Calculated properties

BiBr₆MgRb (No. 149); HSE06 hybrid DFT; computed bandgap energy 4.33 eV
BiPSe₃ (No. 160), under an applied pressure of 3 GPa; PET-OMat-S+D3(BJ) (machine-learned potential); volume 22.5 A^3/atom
CdK₂S₄Sn (No. 5); TASK; electron band mass 0.70 m0
Cd4ZnSe2Te3 (R3m); HSE06 hybrid DFT; computed direct band gap 1.113 eV
LaAgMgGa4 (P4/mmm); SOGGA; lowest zone-centre optic mode frequency (negative when imaginary) 54.14 1/cm
AlCo₄Ti₃ (No. 229), using the Co₄Ti₃Fe cell parameters; optB88-vdW; total magnetic moment per atom 0.24 Bohr magnetons per atom
BaGe₂Zn₂ (No. 139); PET-OMat-S (machine-learned potential); E_form -0.38 eV/atom
Ba2Zn2SiGa (P-6m2); r2SCAN meta-GGA; bulk resistivity at room temperature 68.0 micro-ohm cm
RuV₂ (No. 164); DFT-LDA; electronic density of states near the Fermi level (within about 0.2 eV) 0.580 states/eV per atom
Sc3GeS2 (P-3m1); PET-OMAD-S (machine-learned potential); compression modulus 95 GPa
C₃GeSi₄ (No. 25), under an applied pressure of 6 GPa; DFT (PBEsol) (remark: without LO-TO splitting); highest phonon wavenumber at q = 0 (without LO–TO splitting) 834 1/cm
B20 GeRu (No. 198), under uniaxial strain of +1% in the [111] direction; BEEF-vdW; strain energy 1.138 meV per atom; uniaxial stress (tension positive) 2.612 GPa
RbNa2F3 (Immm); HSE06 hybrid DFT; computed bandgap energy 7.66 eV
AlAuI₄ (No. 82); N12; compression modulus 3 GPa
BInZr₃ (No. 221); HSE06 hybrid DFT; Poisson's ratio (Voigt–Reuss–Hill average) 0.200; polycrystalline P-wave velocity 6.105 km/s; vt (polycrystal) 3.738 km/s; Debye temperature from elastic constants 452.3 K
Cl₂ILi (No. 194); SCAN+rVV10; volume 26.1 A^3/atom